First-principles data

## amorphous SiO2 with 4.1 OH/nm², reaction [C5H13O2Si]* + Ru(PhEt)(Et-chd) → [C5H13O2Si]Ru(PhEt)* + Et-chd (Ru(PhEt)(Et-chd) = (1-ethyl-1,4-cyclohexadiene)(ethylbenzene)ruthenium) at a full inhibitor layer of trimethoxy(propyl)silane (bound by Si(nPr)(OMe)3 + H* → SiC5H13O2* + CH4O; 2.8 per nm²), 1.45 nm² cell
HSE06-D3(BJ)//r2SCAN+rVV10 results
remark: not checked against measurements; crowded by its periodic images; from a constrained structure, not a true saddle; one patch of a glass that a learned potential made; the constraint may raise the top; the slab has a lower form; the true top may be higher
activation barrier from the adsorbed state: 3.00 eV

## Si(100)-2×1:H, with a single H on every dimer atom, reaction Si-H* + HfI4 → Si-HfI3* + HI, 1.18 nm² cell
rev-vdW-DF2//r2SCAN+rVV10 results
remark: r2SCAN+rVV10 missed its lab check on barriers
activation barrier from the adsorbed state: 1.64 eV
E_TS − E(separated reactants): 1.18 eV